Calculated properties

1. BaLi₂Se₂ (space group No. 164): HSE06 with spin-orbit coupling computed bandgap energy 3.2 eV
2. CuAg₂SbSe₄ (001) surface (space group No. 121): r2SCAN+rVV10 specific surface energy 0.4 J/m2
3. WSn₃O₆ (001) surface (space group No. 15): DFT-r2SCAN electron affinity at the semilocal level 3.89 eV, semilocal ionisation potential IP = E_vac − EV 6.23 eV
4. TiHf₅Sr₂₄O₃₆ (space group No. 147): DFT-HSE06 computed bandgap energy 4.9 eV
5. Y₁₅MnO₃₂ (110) surface (space group No. 8): DFT-r2SCAN (remark: may be polar) specific surface energy 1.2 J/m2
6. Zr₆CN₃ (space group No. 146): DFT-r2SCAN G-modulus 111 GPa, modulus of elasticity in tension 280 GPa
7. NbTi₂C₃ (space group No. 62), dilute Si impurity: DFT-r2SCAN ΔH_sol(Si on C site) 2.60 eV, C-site substitutional solution enthalpy of Si at solute saturation 3.26 eV, Si_C defect relaxation volume ΔV_rel 10.5 Å^3
8. Hf3Te (space group P4/nmm): r2SCAN+rVV10 bulk elastic modulus 60 GPa